When a Ga atom (bonded to 5 O; 3.38 Å from the defect) at interstitial H (charge -1; as H on metal; nearest metals Ga at 1.6 Å, Ga at 2.1 Å, In at 2.9 Å, Ga at 3.0 Å and Ga at 3.0 Å) in amorphous In-Ga-O with In:Ga = 1:5 is calculated with LAK on r2SCAN geometries (remark: such values missed their lab check; a learned potential made the glass; usually not the lowest form at this charge), the ⁷¹Ga quadrupole coupling constant (C_Q) is -21.8 MHz.
We ran r²SCAN on a Ga atom (with a share of the trapped electrons; neighbours O at 1.88, 1.89 and 1.93 Å; nearest metal Ga at 2.56 Å; 1.48 Å from the defect) at an O vacancy with one H 2.8 Å away (charge -1; as H on metal; the missing O was bonded to 2 Ga and 2 Zn; the metals nearest to the vacant site are Ga at 1.5 Å, Ga at 1.6 Å, Zn at 2.5 Å, Zn at 2.8 Å and Ga at 3.6 Å) in low-density a-InGaZnO4 model with ρ = 5.24 g·cm⁻³ (remark: such values missed their lab check; a learned potential made the glass; metals trap two of the electrons, and in HSE06 such forms are almost never as stable as charge +1) and found that its ⁷¹Ga quadrupole coupling constant (C_Q) is 21.5 MHz and its electric-field-gradient (EFG) asymmetry η is 0.78.